Ba4Al5 (P63/mmc): calculated and measured properties

### Lattice constant a
| source | value | notes |
|---|---|---|
| r2SCAN meta-GGA | 6.086 Å | calculated |
| expt. | 6.092 Å | single crystal, X-ray diffraction |

### Density
| source | value | notes |
|---|---|---|
| r2SCAN meta-GGA | 3.93 g/cm³ | calculated |
| DFT (PBEsol) | 4.14 g/cm³ | calculated |
| expt. | 3.88 g/cm³ | single crystal, measured density |

### Lattice constant c
| source | value | notes |
|---|---|---|
| r2SCAN meta-GGA | 18.04 Å | calculated |
| expt. | 17.782 Å | single crystal, X-ray diffraction |